Calculated properties

formula & space group & method & Voigt–Reuss–Hill shear modulus [GPa] & Young's modulus (Voigt–Reuss–Hill average) [GPa] & elastic stiffness constant C11 [GPa] & elastic stiffness constant C12 [GPa] & elastic stiffness constant C13 [GPa] & elastic stiffness constant C33 [GPa] \\
\hline
Hf3Mo2N5 & R-3m & PET-OMat-S (machine-learned potential) & 91.37 & 246.2 & 382.6 & 262.3 & 169.9 & 445.7 \\